Computed values

At the PBE level, a neutral Ga vacancy in PtGa [P213] (32-atom cell) shows an average outward relaxation of the first-neighbor shell around the defect of 0.024 Å and a maximum atomic displacement in the host lattice of 0.115 Å.

At the PBE level, neutral Sn on the Cu site (Sn_Cu) in AuBiCuSn [#156] (36 atoms per supercell) shows an average outward relaxation of the first-neighbor shell around the defect of 0.177 Å and a maximum atomic displacement in the host lattice of 0.216 Å.

According to PBEsol, a neutral Ge-site vacancy (V_Ge) (site 6 of 9) in ordered Ge0.75Si0.25 [#8] (36 atoms per supercell) has an average outward relaxation of the first-neighbor shell around the defect of -0.333 Å and a maximum atomic displacement in the host lattice of 0.469 Å.

At the PBE level, neutral Cd on the Hg site (Cd_Hg) in CdHgS3Zn [#156] (24 atoms per supercell) shows an average outward relaxation of the first-neighbor shell around the defect of -0.018 Å and a maximum atomic displacement in the host lattice of 0.024 Å.

At the PBEsol level, a neutral N-site vacancy (V_N) (site 2 of 2) in CN3Nb4 [#164] (32 atoms per supercell) shows an average outward relaxation of the first-neighbor shell around the defect of 0.004 Å and a maximum atomic displacement in the host lattice of 0.052 Å.

At the PBEsol level, a neutral Nb vacancy in TaNbC [P3m1] (27-atom cell) shows an average outward relaxation of the first-neighbor shell around the defect of 0.076 Å and a maximum atomic displacement in the host lattice of 0.076 Å.

At the PBE level, a neutral Si-site vacancy (V_Si) in sinoite (N2OSi2) (30 atoms per supercell) shows an average outward relaxation of the first-neighbor shell around the defect of 0.130 Å and a maximum atomic displacement in the host lattice of 0.298 Å.

At the PBE level, neutral In on the Sb site (In_Sb) in zinc-blende InSb [#216] (32 atoms per supercell) shows an average outward relaxation of the first-neighbor shell around the defect of -0.039 Å and a maximum atomic displacement in the host lattice of 0.039 Å.

According to r2SCAN, neutral Nb on the vanadium site (Nb_V) in CN2Nb2V [#139] (30 atoms per supercell) has an average outward relaxation of the first-neighbor shell around the defect of 0.043 Å and a maximum atomic displacement in the host lattice of 0.054 Å.

At the r2SCAN+D3(BJ) level, a neutral Te-site vacancy (V_Te) (next to 1 Bi and 2 Sb) in BiSb3Te6 [#8] (30 atoms per supercell) shows an average outward relaxation of the first-neighbor shell around the defect of -0.241 Å and a maximum atomic displacement in the host lattice of 0.564 Å.

According to PBE, a neutral C-site vacancy (V_C) in CGe5 [#2] (24 atoms per supercell) has an average outward relaxation of the first-neighbor shell around the defect of -0.168 Å and a maximum atomic displacement in the host lattice of 0.711 Å.

According to r2SCAN, a neutral N vacancy (next to 1 Al and 3 Sc) in ScAl2N3 [P63mc] (48-atom cell) has an average outward relaxation of the first-neighbor shell around the defect of -0.058 Å and a maximum atomic displacement in the host lattice of 0.087 Å.

According to PBEsol, a neutral Ga-site vacancy (V_Ga) (site 5 of 6) in ordered Ga0.75Al0.25As [#6] (32 atoms per supercell) has an average outward relaxation of the first-neighbor shell around the defect of -0.242 Å and a maximum atomic displacement in the host lattice of 0.285 Å.

At the PBE level, a neutral Si-site vacancy (V_Si) in ordered Ge0.5Si0.5O2 [#18] (24 atoms per supercell) shows an average outward relaxation of the first-neighbor shell around the defect of 0.120 Å and a maximum atomic displacement in the host lattice of 0.226 Å.

According to PBEsol, neutral Co on the Si site (Co_Si) (site 1 of 4) in CoNi3Si4 [#6] (32 atoms per supercell) has an average outward relaxation of the first-neighbor shell around the defect of 0.022 Å and a maximum atomic displacement in the host lattice of 0.175 Å.

At the PBEsol level, neutral Ti on the Si site (Ti_Si) (site 2 of 2) in C2SiTi [#156] (-1.5% biaxial epitaxial strain on (0001) (ordered-phase indexing), 32-atom simulation cell) shows an average outward relaxation of the first-neighbor shell around the defect of 0.100 Å and a maximum atomic displacement in the host lattice of 0.105 Å.

According to PBE, neutral Co on the Al site (Co_Al) in Al2Co [#164] (27 atoms per supercell) has an average outward relaxation of the first-neighbor shell around the defect of -0.059 Å and a maximum atomic displacement in the host lattice of 0.117 Å.

According to r2SCAN, a neutral Cr vacancy (site 3 of 4) in Cr4S3Se3 [R3] (30-atom cell) has an average outward relaxation of the first-neighbor shell around the defect of -0.016 Å and a maximum atomic displacement in the host lattice of 0.202 Å.

According to r2SCAN, a neutral Mg-site vacancy (V_Mg) in wurtzite MgTe (36 atoms per supercell) has an average outward relaxation of the first-neighbor shell around the defect of -0.048 Å and a maximum atomic displacement in the host lattice of 0.143 Å.

According to PBEsol, a neutral P-site vacancy (V_P) in MoP [#156] (36-atom simulation cell, +1.2% equibiaxial strain parallel to (0001)) has an average outward relaxation of the first-neighbor shell around the defect of 0.013 Å and a maximum atomic displacement in the host lattice of 0.061 Å.

At the PBEsol level, a neutral O-site vacancy (V_O) in Ca4OPSb [#107] (35 atoms per supercell) shows an average outward relaxation of the first-neighbor shell around the defect of 0.052 Å and a maximum atomic displacement in the host lattice of 0.101 Å.

According to PBEsol, neutral Si on the Pt site (Si_Pt) in PdPtSi [#119] (24-atom simulation cell, +3% equibiaxial strain parallel to (001)) has an average outward relaxation of the first-neighbor shell around the defect of -0.001 Å and a maximum atomic displacement in the host lattice of 0.083 Å.

At the PBE level, a neutral P-site vacancy (V_P) in NbPS [#71] (30 atoms per supercell) shows an average outward relaxation of the first-neighbor shell around the defect of -0.012 Å and a maximum atomic displacement in the host lattice of 0.266 Å.

According to PBEsol, a neutral Ti-site vacancy (V_Ti) (site 1 of 3) in C2NbSi2Ti3 [#25] (32 atoms per supercell) has an average outward relaxation of the first-neighbor shell around the defect of 0.188 Å and a maximum atomic displacement in the host lattice of 0.207 Å.